Computed values

Formula	Symmetry	Case	Method	Remark	Substitution energy [eV]
fluorite-type LuH2	-	Ti(Lu), 1 in 8	DFT-PBEsol	-	0.98
LaIrSi3	No. 107	Sr(La), 1 in 5	MACE-MPA-0 (machine-learned potential)	-	1.22
MoN	No. 194	S(N), 1 in 16	DFT (LDA)	doubtful: it includes the strain energy of another functional's geometry	2.29
PdNiSi	P31m	Ge substituting for Si (next to 6 Ni and 3 Pd), 1 in 9	PET-OMAD-S (machine-learned potential)	-	0.86
K2RbCl3	No. 139	S(Cl) (next to 2 K and 4 Rb), 1 in 15	DFT-PBEsol	-	3.58
CdSiCTe	No. 160	In(Cd), 1 in 7	MACE-MPA-0 (machine-learned potential)	-	-0.83
TaW3Si8	No. 69	Al(Si) (next to 5 Si and 5 W), 1 in 16	DFT-PBE	-	0.22
Sc5GaN6	No. 123	Ca(Sc) (site 2 of 3), 1 in 20	PET-OMat-S (machine-learned potential)	-	3.12
SrTiGeO5	P21/c	Ga substituting for Ge, 1 in 4	DFT-PBEsol	-	1.78
L12 AgAu3	No. 221	Cu(Ag), 1 in 8	DFT-r2SCAN	-	0.21
Sn3S2Se4	No. 156	Bi(Sn) (site 2 of 3), 1 in 12	PBE+D3(BJ)	-	0.98
In3GaSe3S	No. 156	Sb(Se) (site 1 of 3), 1 in 12	PBE+D3(BJ)	doubtful	2.04
Cu6GaSn	No. 187	Hg(Ga), 1 in 6	DFT-r2SCAN	-	0.67
MnZn2Te3	No. 8	Bi(Te) (next to 2 Mn and 2 Zn), 1 in 18	MACE-MPA-0 (machine-learned potential)	-	1.53
MnHg2S3	I-4m2	Se substituting for S (next to 2 Hg and 2 Mn), 1 in 12	DFT-r2SCAN	doubtful: it includes the strain energy of another functional's geometry	0.18
V2AlC MAX phase	No. 194	Sn(Al), 1 in 8	PW91	doubtful: it includes the strain energy of another functional's geometry	0.77
WTaTe4	No. 187	Fe(W), 1 in 4	MACE-MPA-0 (machine-learned potential)	doubtful: it includes the strain energy of another functional's geometry	0.78
LaYAl2O6	R32	Pb substituting for Al, 1 in 8	r²SCAN+rVV10	-	9.41
WHf3Se8	No. 25	P(Se) (site 2 of 4), 1 in 16	PBE+D3(BJ)	doubtful	1.78
Sn2GeSi	P3m1	Ga substituting for Si (next to 1 Ge and 3 Sn), 1 in 8	PET-MAD-S 1.6 (machine-learned potential)	-	-0.26
Na2Zn2O3	P43212	N substituting for O (4-fold site), 1 in 12	PBEsol+D3(BJ)	doubtful: it includes the strain energy of another functional's geometry	4.39
WSeS	No. 12	As(S) (site 1 of 2), 1 in 8	PBE+D3(BJ)	-	2.16
ScGe2SbTe5	P3m1	Mg substituting for Sc, 1 in 4	DFT-PBE	doubtful: it includes the strain energy of another functional's geometry	1.83
CuAl5	Cmmm	Au substituting for Cu, 1 in 6	MACE-MPA-0 (machine-learned potential)	-	-0.40